Crystal & System & Functional & Remark & Infrared intensity per cell for polarization perpendicular to the surface [km/mol] \\
\hline
adsorbate-free Si(001)-(2x1) & band of the wag of PH2 bonded to Si (one mode per cell) at the reacting site after the step PH3(g) → PH2* + H* (at the two atoms of one dimer (bare Si and bare Ge)), in-plane cell area of 2.4 nm² & PBEsol & not checked against measurements; the product may have lower forms & 1.5 \\
amorphous SiO2 with 4.1 OH per nm² & band of the bend of OH bonded to Si (mixed with the Si-O stretch of OH bonded to Si; motion of the slab's own bonds; one mode per cell) at the reacting site before the step O-H* + SiMe3(OEt) → O-SiMe3* + EtOH, 1.5 nm² cell & PBEsol & not checked against measurements; one small patch, and a learned potential made the glass; less sure, as it couples to atoms that were held & 67 \\